DFT results

crystal & space group & system & experiment & functional & remark & result \\
\hline
monoclinic GeSiN$_2$O & #8 & - & - & PBE0 & - & calculated E$_g$^dir 6.350 eV \\
orthorhombic ordered Rh$_3$As$_{0.5}$P$_{1.5}$ & #42 & - & - & PET-MAD-S 1.6 (machine-learned potential) & - & formation enthalpy -0.70 eV per atom \\
cubic intermetallic BaSrAgBi & #216 & with the lattice vectors of BaCaAgBi & - & r2SCAN & - & mean distance to the closest neighbouring atom 3.489 Å; Sr-site bond length averaged over the 8 nearest neighbours 3.489 Å \\
cubic intermetallic Sc$_2$AgSn & #225 & - & - & r2SCAN & doubtful: two programs disagree under PBEsol & λ 0.413 \\
hexagonal YSi$_2$ & - & - & - & PBEsol & - & density of states N(E) averaged over approximately E$_F$ ± 0.2 eV 0.602 states/eV per atom; average Fermi velocity 6.547 10⁵ m/s \\
PbTiO3 & P21/m & -1.5% biaxial strain in the (100) plane & unstrained PbTiO3 (P4mm): electronic permittivity 6.25; unstrained PbTiO3 (tetragonal, P4mm): refractive index 2.75 (at 589 nm) & PBEsol & - & lowest q = 0 optical phonon frequency ν$_{opt}$ (minus sign if imaginary) 46.42 cm⁻¹; average ε$_∞$ 5.570; static refractive index n(0) averaged over directions 2.360 \\
orthorhombic intermetallic AgTaPt$_2$ & #25 & - & - & HISS+SOC & - & calculated band gap 0.00 eV \\
trigonal Ge$_2$Si$_3$C$_3$ & #156 & shear strain of +4.5% between the [11-20] and [1-100] directions & - & PET-OMAD-S (machine-learned potential) & - & strain energy per atom 6.623 meV per atom; shear stress σ$_s$ 3.920 GPa \\
tetragonal ordered Mg$_{0.2}$Zn$_{0.8}$Se$_{0.4}$Te$_{0.6}$ & #119 & +2.4% strain along [001], no Poisson relaxation & - & HISS+SOC & - & calculated E$_g$^dir 2.009 eV \\
tetragonal ordered Zr$_{0.5}$Hf$_{0.5}$Ga$_3$ & #123 & - & - & PBEsol & doubtful & density of states N(E) averaged over approximately E$_F$ ± 0.2 eV 0.465 states/eV per atom \\
monoclinic ordered Cd$_{0.75}$Zn$_{0.25}$S$_{0.75}$Te$_{0.25}$ & #6 & biaxially strained by +1% in the (010) plane, cell otherwise fixed & - & PBEsol & without LO-TO splitting & highest phonon wavenumber at q = 0 (without LO–TO splitting) 292 cm⁻¹ \\
triclinic CdScAlSe$_3$Te & #1 & - & - & r2SCAN & - & m$_e$* 0.57 m_0 \\
Heusler-type Mn$_3$Si & - & - & - & PBEsol & doubtful & lowest q = 0 optical phonon frequency ν$_{opt}$ (minus sign if imaginary) 224.4 cm⁻¹ \\
PbZn4Te2Se3 & Cm & - & - & PBEsol & - & m$_e$* 0.92 m_0 \\
cubic ordered Mg$_{0.75}$Hg$_{0.25}$O & #215 & - & - & vdW-DF3-opt1 & - & reciprocal of the direction-averaged inverse hole effective mass 1.221 m_0; Voigt–Reuss–Hill shear modulus 33.26 GPa; isotropic Young's modulus in the Voigt–Reuss–Hill (VRH) scheme 90.85 GPa; elastic stiffness constant C$_{11}$ 135.3 GPa; elastic stiffness constant C$_{12}$ 101.5 GPa \\
rhombohedral Ga$_7$NAs$_6$ & #160 & - & - & PBEsol & - & cell volume per atom 21.0 Å3/atom \\